Simulation summary

Crystal; Space group; Case; Functional; Result
Nb₂CO₂; #164; -; r²SCAN+rVV10; formation enthalpy -1.8 eV atom⁻¹
Cd₇Se₆Cl₂; #115; -; r²SCAN+rVV10; exfoliation energy per unit area 17.5 meV Å⁻²
ordered BiBr₀.₅Cl₀.₅; #8; -; HSE06; computed minimum direct band gap 1.23 eV
Te₂O₅; #4; -; r²SCAN, averaged at 300 K; average effective mass of holes 3.76 m_0
ordered W₀.₅Mo₀.₅O₃; #1; -; r²SCAN+rVV10; mean atomic volume 13 A^3/atom
CaTe₃; #63; -; r²SCAN+rVV10; formation enthalpy -0.8 eV atom⁻¹
V₃K₅F₂₀; #2; -; HSE06; computed minimum direct band gap 3.50 eV
Ca₄KAs₃; #123; -; r²SCAN+rVV10; "lowest optical phonon frequency -40 1/cm; highest zone-centre vibrational frequency including the LO shift 270 1/cm"
WTaTlO₆; #74; -; r2SCAN; mean atomic volume 15 A^3/atom
Co₃GdB₂; #191; -; PBEsol, Reuss's bound at 300 K; bulk modulus in the Reuss approximation at 300 K calculated with the PBEsol functional 213.8 GPa
monoclinic RbH₂PO₄; #11; -; a symmetry test for polarity (on r²SCAN+rVV10's structure); intrinsic coercive field 0.0 MV/cm
ZrSrN₂; #194; -; r²SCAN+rVV10; net magnetic moment μ 0.0 μB/atom
BaHI; #129; -; rev-vdW-DF2; net magnetic moment μ 0.0 μB/atom
KNaAu2Te2; Ibam; -; r²SCAN, of the electrons alone; optical index n 2.386
Cd₂RhPr; #225; -; r²SCAN+rVV10; "calculated density 9.14 g/cm3; Fermi-level density of states 1.039 per eV per atom"
Cs₃As₅O₉; #157; -; evGW0 from r²SCAN; smallest direct gap from eigenvalue self-consistent GW0 5.92 eV
LiSiBO₄; #82; temperature: 300; PET-MAD, anharmonic (SCPH), static frequency at 300 K, on a structure that the potential relaxed and DFT didn't; lowest static optical phonon frequency at Γ (SCPH, ML potential, 300 K) 253 1/cm
ZrInS₂; #166; -; r2SCAN; "lowest of the three principal plasma energies 1.32 eV; fraction of incident solar radiation absorbed by a flat surface 54 %; −ε1/ε2 at 633 nm 0.00; reflectance R at λ = 633 nm 16 %; daylight transmittance at a film thickness of 10 nm 63 %; reflectance contrast between polarisations at 633 nm 21 points"
TaSiTe; #129; -; PBEsol; formation enthalpy -0.4 eV atom⁻¹
Pb₃Te₂Br₂; #12; -; HSE06; computed bandgap 1.6 eV
SnK₂Te₅; #140; -; r²SCAN+rVV10 with independent particles and HSE06's gap; "electronic contribution to the relative permittivity at the independent-particle level 14.26; spread in the absorption edge across light polarizations 0.11 eV; photovoltaic efficiency limit for an absorber thickness of 500 nm 27.0 %; absorption coefficient at 589 nm 45.63 per μm"
Pt2Be; I4/mmm; -; PBEsol; net magnetic moment μ 0.0 μB/atom
Cu₄PS; #123; -; PBEsol, quasi-harmonic to first order; "direction-averaged linear CTE at 300 K from PBEsol 19.4 ×10⁻⁶ K⁻¹; mode-averaged Grüneisen parameter at 300 K calculated with the PBEsol functional 2.37; (∂P/∂T)_V at 300 K from PBEsol 6.83 MPa/K"
K3VO4; Pmn21; -; r2SCAN; "conduction-band density of states effective mass 1.90 m_0; effective electron mass mn* in the direction of lowest mass 1.99 m_0; maximum directional electron effective mass 3.08 m_0; interband spacing to the next-higher band at the electron band edge 0.20 eV; density of states effective mass of holes mdh 19.23 m_0; hole effective mass in the lightest direction 12.31 m_0"
2H-PbI₂; #164; -; r²SCAN+rVV10, with polar phonons by Feynman's polaron; "electron large-polaron effective mass 0.506 m_0; effective mass of the large hole polaron 1.806 m_0"
PdLiH; #123; -; r2SCAN; "logarithmic average phonon frequency ω_log 37.4 meV; defect-free London length λL with the r2SCAN functional 40 nm; clean-limit coherence length (r2SCAN) 1886 nm; relative spread of the superconducting gap Δk across the Fermi surface in r2SCAN 253 %; twice the first moment of the Eliashberg function α²F(ω) in r2SCAN 1262 meV²"
Ca₆N₃H₂I; #164; -; r²SCAN+rVV10; net magnetic moment μ 0.0 μB/atom
Bi₃Ti₃KTe; #166; -; r2SCAN; plasma frequency anisotropy ωp,mid/ωp,min 9.8
TiSrN₂; #129; -; r2SCAN; "energy separation to the next band at the valence band maximum 0.00 eV; smallest direct gap between the first and second conduction bands near the band edge 1.65 eV; minimum splitting between the top two valence bands near the VBM 0.00 eV"
CsTlI2; P4/mmm; -; HSE06; computed minimum direct band gap 3.83 eV
Cs₂S₂O₅; #11; -; the Bethe-Salpeter equation (on r²SCAN's bands); "lowest singlet exciton binding energy from the Bethe–Salpeter equation 1.803 eV; splitting between the lowest singlet and the lowest bright exciton 59 meV; E(first non-dark singlet) − E(S1) 59 meV; total oscillator strength of the lowest bright exciton 1.05 per nm³; polarization-maximized oscillator strength of the lowest bright excitonic transition 3.2 per nm³; exciton singlet–triplet splitting 1527.6 meV"
ThLiH₄; #123; -; PBEsol; "lowest principal resistivity ρ_min at 300 K (phonon scattering only) 28.31 uOhm cm; maximum-to-minimum directional resistivity ratio 1.82; phonon-limited electrical resistivity at 77 K from the Ziman formula 5.68 uOhm cm; temperature coefficient of the phonon-limited resistivity at 300 K 0.42 % per K; Drude relaxation time at 300 K 9.6 fs; PBEsol plasma energy 3.90 eV"